Calculated properties

When CF3COOH adsorbed on bare NiAl(110) (coverage 1.08 per nm², intact) is calculated with r²SCAN+rVV10, the shortest bond from adsorbate C to surface Ni is 1.96 Å, the shortest bond from adsorbate O to surface Al is 1.80 Å, the largest change in C-O bond length on adsorption is 0.223 Å, the largest change in C-F bond length on adsorption is 0.017 Å and the largest change in C-C bond length on adsorption is -0.012 Å.
When an O atom (in a molecule with no bond to the surface; bonded to C; one of 2 alike) of intact adsorbed RuCpEt(CO)2 on a-SiO2 (4.1 OH/nm²) (coverage 0.69 per nm²) is calculated with r²SCAN ΔSCF on r²SCAN+rVV10 geometries (remark: not checked against measurements; one small patch, and a learned potential made the glass; the surface is metastable, as it has a lower form), the core-level O 1s binding-energy shift (relative to O bonded to C in gaseous RuCpEt(CO)2) is -0.55 eV, the initial-state part of the O 1s shift (relative to O bonded to C in gaseous RuCpEt(CO)2) is 0.27 eV and the final-state (screening) part of the O 1s shift (relative to O bonded to C in gaseous RuCpEt(CO)2) is -0.82 eV.
We ran ωB97X-D3(BJ) on gaseous HfCl3(dmp)⁺ (doublet, cation of: trichloro(3-dimethylaminopropyl)hafnium) and found that its zero-point energy is 4.668 eV.
We ran r²SCAN-D4//ωB97X-D3(BJ) on the gas-phase dissociative electron attachment e⁻ + Cu(allyl) → Cu⁻ + allyl (remark: not checked against measurements) and found that its thermochemical threshold energy at 0 K is 0.55 eV.